DFT results

Li2Sn5 (space group P4/mbm) (r2SCAN-optimized geometry) was studied in r2SCAN + Boltzmann transport with a constant mean free path (remark: this method missed its lab check; a component's sign depends on the scattering that is assumed; the bands' parts of the mean Hall coefficient nearly cancel, so unequal scattering could change even its sign), where its ordinary weak-field Hall coefficient at 295 K (negative if electron-like) (field along a) equals 0.289 ×10⁻¹⁰ m³/C, its ordinary weak-field Hall coefficient at 295 K (negative if electron-like) (field along c) equals -0.141 ×10⁻¹⁰ m³/C and its ordinary weak-field Hall coefficient at 295 K (negative if electron-like) (averaged over directions) equals 0.146 ×10⁻¹⁰ m³/C.